Sn-O bond breaking by HCl(aq) in SnO2 modeled as a Sn(OH)3-OSn(OH)3 cluster, with 3 extra waters treated explicitly, 1 mol L⁻¹ preassembled etchant, metal first coordinates the incoming group
functional: ωB97M-V/SMD//B3LYP-D4
remark: this method missed its lab check; includes the metal's uptake of water; the metal may hold too few waters; forms with a further bridge, which can be much lower, were left out
relative electronic energy of the pre-reactive complex (separated reactants set to zero): -171.8 kJ mol⁻¹
electronic energy of the first transition state (Sn–Cl bond formation with hydrogen transfer) with respect to the isolated reactants: -153.2 kJ mol⁻¹
electronic energy change from separated reactants to the intermediate in which the metal has gained a ligand other than water and the bond is still intact: -204.0 kJ mol⁻¹
ΔE(TS2, Sn–O cleavage) relative to separated reactants: -162.2 kJ mol⁻¹
electronic energy change from the isolated reactants to the product complex: -172.6 kJ mol⁻¹

gas-phase dissociation GeMe2(iPr)⁺ → GeMe(iPr) + CH3⁺
functional: ωB97M-V//ωB97X-D3(BJ)
remark: not checked against measurements
dissociation energy at 0 K: 5.66 eV

wurtzite ZnO [P63mc, No. 186], Al incorporated on the Zn sublattice adjacent to N incorporated on the O sublattice, charge 0, Cs symmetry, local vibrational mode: the 3rd highest of 9
functional: RPBE at r²SCAN's lattice
remark: its lab check passed, but had no case like this
vibrational frequency in the harmonic approximation: 654 1/cm

SiCl4 on the bare GaN(10-10) surface, coverage 1.01 per nm², reacted: split into SiCl3 (on Ga and N) and Cl (on Ga), 1 Si-Cl bond opened
functional: r²SCAN+rVV10
remark: not checked against measurements; other products may be lower
adsorption energy of the reacted state relative to the gas-phase molecule (negative if exothermic): -3.01 eV

Ti at the Σ7 (321)[-111] symmetric tilt grain boundary in fcc Ir, most stable site, one solute atom per 0.83 nm²
functional: r²SCAN
minimum Ti-Ir distance from the solute: 2.62 Å
atoms-in-molecules (AIM) charge of the Ti solute atom: 1.63 e
volume of the Voronoi polyhedron around the Ti solute: 15.2 Å³

Ta in place of one Al atom 2.5 Å below the Al/Sc-terminated Al3Sc(111) surface
functional: r²SCAN+rVV10 on rescaled rev-vdW-DF2 geometries
remark: the same calculation in rev-vdW-DF2 missed its lab check on pure metals
substitution energy of Ta for Al relative to bulk Ta and bulk Al: 1.32 eV
impurity segregation energy, E(this site) − E(same site type 4.9 Å deep): -0.15 eV

WSi2 [I4/mmm], Ag migration by the vacancy mechanism, on W's site, paired with a vacancy of W
functional: RPBE on r²SCAN geometries
remark: not checked against measurements; may not be converged with the cell's size
Eb(solute–vacancy), with Eb > 0 for attraction: 0.37 eV

clean Ru(0001) surface, reaction Ru(EtCp)2 → C14H17Ru* + H* (by C-H scission; Ru(EtCp)2 = bis(ethylcyclopentadienyl)ruthenium) at a full inhibitor layer of diethyl disulfide (bound by Et2S2 → 2 C2H5S*; 2.5 per nm²), less one molecule per cell,, simulation cell cross-section 1.57 nm²
functional: r²SCAN+rVV10
remark: not checked against measurements
transition-state energy relative to the separated reactants: -0.72 eV
reaction barrier from the adsorbed state: 0.59 eV
ΔETS, inhibited minus uninhibited surface, each at its best site: 1.57 eV
ΔEr for forming the adsorbed products from the non-interacting reactants: -1.66 eV

interstitially incorporated Na in amorphous AlN, q = +1, mean over supercells
functional: DD-PBE0 on r²SCAN geometries
remark: not checked against measurements; a learned potential made the glass; a lower path may be missing
overall barrier to travel 10 Å from the most stable position: 3.14 eV

Si-doped polar orthorhombic (Pca2_1) HfO2 with Si on 3.12% of the cation sites and uncompensated vacancies on 3.12% of the O sites, relaxed lattice parameters and positions (zero stress), one Hf31SiO62 SQS, no configurational averaging
functional: GGA-PBEsol
remark: not checked against measurements
a: 5.226 Å
b: 4.997 Å
cell parameter c: 5.004 Å

β-Si3N4 (0001) surface without adsorbates, surface Si atom (bonded to 3 N, and to C of the adsorbate; 0.3 Å below the adsorbate-free surface's top heavy atom) beside intact adsorbed acetylacetone (enol), θ = 0.67 nm⁻²
functional: r²SCAN ΔSCF on r²SCAN+rVV10 geometries
remark: its lab check passed, but had no case like this; the surface is metastable, as it has a lower form; at best metastable, as a reacted form is lower
silicon 2p3/2 ionisation energy referred to the adsorbate-free surface's vacuum level after calibration against a single measured line: 106.74 eV
Si 2p3/2 CLS relative to the substrate component: -0.07 eV
initial-state contribution to the substrate-referenced silicon 2p3/2 binding-energy shift: 0.05 eV
final-state (screening) contribution to the Si 2p3/2 binding energy shift from the substrate line: -0.12 eV

(2×1)-reconstructed Si(100) surface with one Si–OH and one Si–H per dimer, all Si–OH on the same side of the row, C atom (bonded to 3 H and Al; one of 2 alike) of intact adsorbed AlMe2(OiPr), θ = 0.85 nm⁻²
functional: PBEsol ΔSCF on r²SCAN+rVV10 geometries
remark: its lab check passed, but had no case like this
carbon 1s ionisation energy referred to the adsorbate-free surface's vacuum level after calibration against a single measured line: 287.23 eV

otherwise clean Si(001)-2×1, with one C atom in the nearest like top site that isn't bonded to the site, reaction SiH2Cl* → SiHCl* + H* (decomposition of an adsorbed fragment; the group's H moves to a surface Si atom that is three or more bonds from its site, and its Si atom bonds to a surface C atom that is two bonds from its site) at the two atoms of one dimer (Si-SiH2Cl and Si-Cl), 2.36 nm² cell
functional: r²SCAN+rVV10
remark: the reference surface relaxed to a lower form
ZPE contribution to the activation energy: -0.08 eV
zero-point energy correction to the reaction energy: 0.01 eV

loss of one H atom from adsorbed CH3NH to the N/Ti-terminated TiN(100) surface, leaving CH3N* and H*
functional: rev-vdW-DF2
remark: not checked against measurements
reaction energy with each species adsorbed separately: 1.03 eV

W [Im-3m, No. 229], vacancy-trapped nitrogen, N coordinated by 5 W, vacancy formation energy included, N from NH3 releasing H2
functional: PBEsol on rescaled r²SCAN geometries
remark: not checked against measurements
dissolution energy neglecting zero-point vibrations: 3.22 eV
ΔE_sol (with r2SCAN ZPE correction): 2.81 eV

gaseous ZnBr⁻, singlet, anion of: zinc monobromide
functional: ωB97X-D3(BJ)
zero-point energy correction: 0.009 eV
vibrational constant ωe: 149 1/cm